First-principles data

2H-niobium diselenide, Sb substituting for Nb, 1 out of 8; rVV10; average DOS within approximately ±0.4 eV of the Fermi level 0.679 states/eV per atom
ordered SrMgSi$_{0.5}$Ge$_{0.5}$ (#99), neutral Mg-on-Ge antisite defect, cell size N$_{atoms}$ = 24; PBEsol; average DOS within approximately ±0.4 eV of the Fermi level 0.299 states/eV per atom
YbPdCu$_4$ (#216); HSE06; average DOS within approximately ±0.4 eV of the Fermi level 0.272 states/eV per atom
NiAs-type titanium monosulfide, Bi substituting for Ti, 1 out of 18; HSE06; average DOS within approximately ±0.4 eV of the Fermi level 0.418 states/eV per atom
Y3RhPd2In2Sn (Cm); MGGAC; average DOS within approximately ±0.4 eV of the Fermi level 0.611 states/eV per atom
CaMg$_8$Al$_4$ (#12), neutral O interstitial defect, cell size N$_{atoms}$ = 26; HSE06; average DOS within approximately ±0.4 eV of the Fermi level 0.310 states/eV per atom
CaZrIr4Si4 (P4/mmm), Ru substituting for Ir, 1 in 12; r2SCAN+SOC; average DOS within approximately ±0.4 eV of the Fermi level 0.310 states/eV per atom
Sr2MgCu3As4 (P-4m2), neutral As vacancy (site 1 of 3), 40-atom cell; PBEsol; average DOS within approximately ±0.4 eV of the Fermi level 0.161 states/eV per atom
TiCo (#221), Rh substituting for Co, 1 out of 16; r2SCAN; average DOS within approximately ±0.4 eV of the Fermi level 0.657 states/eV per atom; spin polarization around the Fermi energy 61.46 %; total spin magnetic moment of the cell 13.91 μB; maximum site-projected spin moment 1.422 μB
Ta$_3$Mo$_2$ (#123), neutral O interstitial defect, cell size N$_{atoms}$ = 40; r2SCAN+D3(BJ); average DOS within approximately ±0.4 eV of the Fermi level 0.715 states/eV per atom
Sc$_3$VRu$_4$ (#123), La substituting for Sc (14-fold site), 1 out of 12; mBEEF; average DOS within approximately ±0.4 eV of the Fermi level 0.490 states/eV per atom
C40 titanium disilicide, Ta substituting for Ti, 16.7% Ta-doped; LAK; average DOS within approximately ±0.4 eV of the Fermi level 0.322 states/eV per atom
Ti$_4$SnBiN$_2$ (#187), Sb substituting for Bi, 1 out of 4; OFR2; average DOS within approximately ±0.4 eV of the Fermi level 0.587 states/eV per atom
Sr$_2$AuCu (#11), La substituting for Sr (next to 3 Au and 4 Cu), 1 out of 16; BEEF-vdW; average DOS within approximately ±0.4 eV of the Fermi level 0.574 states/eV per atom
La$_6$Rh$_4$Pd (#121), Ni substituting for Pd, 1 out of 4; r2SCAN; average DOS within approximately ±0.4 eV of the Fermi level 0.625 states/eV per atom
In$_2$VO$_5$ (#63); LDA; average DOS within approximately ±0.4 eV of the Fermi level 0.353 states/eV per atom; spin polarization around the Fermi energy 96.43 %; maximum site-projected spin moment 1.032 μB
ZrTaNb$_4$N$_6$ (#156), Sb substituting for Nb (site 4 of 4), 1 out of 16; WC; average DOS within approximately ±0.4 eV of the Fermi level 0.291 states/eV per atom
cobalt distannide (#140); TM; average DOS within approximately ±0.4 eV of the Fermi level 0.549 states/eV per atom
RhNi3Se8 (P-3m1), neutral Se-on-Ni antisite, 36-atom cell; SG4; average DOS within approximately ±0.4 eV of the Fermi level 0.450 states/eV per atom
Zr$_6$C$_5$O (#12), N substituting for C (site 1 of 3), 1 out of 20; r2SCAN+SOC; average DOS within approximately ±0.4 eV of the Fermi level 0.218 states/eV per atom
TiMo$_3$S$_6$Se$_2$ (#25); HSE06+D3(BJ); average DOS within approximately ±0.4 eV of the Fermi level 0.215 states/eV per atom
Hf$_4$AuZn$_3$ (#25), neutral vacant Hf site (next to 4 Au, 6 Hf and 3 Zn), cell size N$_{atoms}$ = 32; r2SCAN; average DOS within approximately ±0.4 eV of the Fermi level 0.795 states/eV per atom
Zr$_6$RuTe$_2$ (#157), neutral vacant Zr site (13-fold site), cell size N$_{atoms}$ = 27; HISS; average DOS within approximately ±0.4 eV of the Fermi level 0.592 states/eV per atom
cubic Laves phase LaAl2 (Fd-3m), Sn substituting for Al, 1 in 32; r2SCAN-L; average DOS within approximately ±0.4 eV of the Fermi level 0.542 states/eV per atom
SrRhGe$_2$Si (#107); PBEsol; average DOS within approximately ±0.4 eV of the Fermi level 0.362 states/eV per atom
nickel monoaluminide (#164), In substituting for Al (next to 9 Al and 3 Ni), 1 out of 27; TM; average DOS within approximately ±0.4 eV of the Fermi level 0.935 states/eV per atom
ZrRuNiIn (#216); optB88-vdW; average DOS within approximately ±0.4 eV of the Fermi level 0.677 states/eV per atom
TiNi$_2$ZnAl$_4$ (#139), Ta substituting for Ti, 1 out of 4; PBEsol (remark: doubtful: it relaxed to a cell whose proportions differ from the given one's by over 8%); average DOS within approximately ±0.4 eV of the Fermi level 0.387 states/eV per atom
ordered In$_{0.6}$Ga$_{0.4}$Te (#12); mBEEF; average DOS within approximately ±0.4 eV of the Fermi level 0.409 states/eV per atom
Zr$_2$VAuN (#123), Cr substituting for vanadium, 25% Cr-doped; r2SCAN (remark: doubtful); average DOS within approximately ±0.4 eV of the Fermi level 0.606 states/eV per atom; spin polarization around the Fermi energy 13.20 %; total spin magnetic moment of the cell 4.325 μB; maximum site-projected spin moment 2.758 μB
copper indium telluride (#160), neutral In-on-Cu antisite defect, cell size N$_{atoms}$ = 28; HSE06; average DOS within approximately ±0.4 eV of the Fermi level 0.239 states/eV per atom
Ba$_6$Zn$_6$Ge$_3$SnSi$_2$ (#189); PBEsol; average DOS within approximately ±0.4 eV of the Fermi level 0.424 states/eV per atom; formation energy referenced to the P$\bar{6}$m2 phases of Ba$_2$Zn$_2$GeSn and Ba$_2$Zn$_2$GeSi -2.142 meV per atom